W<sub>2</sub>Mo<sub>2</sub>S<sub>3</sub>Se<sub>5</sub> [P3m1], ε<sub>biax</sub> = -0.8% in the (0001) plane
functional: DFT-PBE
calculated smallest valence-to-conduction band gap at the same k-point: 1.118 eV